* Hg4PbSiP4 (Amm2): PET-OMAD-S (machine-learned potential) (remark: without LO-TO splitting) highest optical phonon frequency at Γ 493 1/cm
* Ga8P7Sb (Cm): HSE06@PBE computed bandgap energy 0.95 eV
* In2Sb2SeTe5 (Cm): DFT (LDA) volume per atom 29.5 Å^3/atom
* SnCu5O6 (P3m1): MACE-MPA-0 (machine-learned potential) volume per atom 13.1 Å^3/atom
* Li2GeMoO6 (R-3), strained +4.5% in shear between [11-20] and [1-100]: HSE06@PBE computed bandgap energy 3.92 eV
* SnPbSeTe (P21/m), (100) biaxial strain, ε = -1.2%: DFT-PBEsol direction-averaged in-plane stress σ_ip (positive for tension) -1.099 GPa
* Sn3Ge3N8 (Pm), -3% equibiaxial strain in (001), other strain components zero: DFT-PBEsol computed smallest direct gap 0.917 eV
* BaSrMnSnO6 (P3m1): DFT-HSE06 magnetic moment 0.30 μB per atom